Simulation summary

Calculations on the Cd4FeOSe4(100) surface (I-4, No. 82) (13.6-Å-thick slab) with r2SCAN+rVV10 yield a DOS within ~0.2 eV of EF of 0.168 states/eV per atom, an electron spin polarization in an energy window around EF of -93.90 % and a highest spin moment of any atom of 3.423 Bohr magnetons.